## amorphous phase of InGaZnO4 (270 K/ps quench), O atom (neighbours Ga at 1.83 Å (which has 4 O), Ga at 1.87 Å (4 O), In at 2.16 Å (5 O); 2.41 Å from the defect) at an O vacancy (charge +2; the missing O was bonded to 3 In and 1 Ga; nearest metals In at 2.2 Å, In at 2.3 Å, Ga at 2.3 Å, In at 2.7 Å and In at 3.4 Å), 1 eV broadening, energy scale calibrated to ZnO's measured peak
LAK with a full core hole on r²SCAN geometries results
remark: not checked against measurements; a learned potential made the glass; the structure isn't a minimum in HSE06
oxygen K-edge photoabsorption cross section at peak 1 of 2: 1.25 Mb
X-ray absorption cross-section σ at the 2nd of 2 O K-edge peaks: 0.36 Mb

## amorphous In-Ga-Zn oxide (In:Ga:Zn = 3:1:2), O atom (neighbours Ga at 1.81 Å (which has 5 O), Zn at 2.01 Å (4 O), In at 2.09 Å (6 O), In at 2.48 Å (6 O)), defect-free, quenched sample 2, 1 eV broadening, energy scale calibrated to ZnO's measured peak
r²SCAN with half a core hole results
remark: not checked against measurements; a learned potential made the glass
oxygen K-edge photoabsorption cross section at peak 1 of 4: 0.98 Mb
X-ray absorption cross-section σ at the 2nd of 4 O K-edge peaks: 1.05 Mb
O K-edge absorption cross section at the 3rd of 4 peaks: 0.74 Mb
O K-edge absorption cross section at the 4th of 4 peaks: 0.56 Mb